Simulation summary

DFT-PBEsol gives randomly placed Si atoms on Co sites in CoSi (space group P2_13) (12.0 defects per 100 lattice sites, i.e. 24% of the Co sublattice) (remark: the lattice partly rebuilt itself on relaxing; a cell changed shape, which a film might not allow; not fully relaxed) a shortest Co–Co distance of 2.44 Å, a closest Co···Si contact of 2.09 Å and a shortest Si–Si distance of 2.27 Å.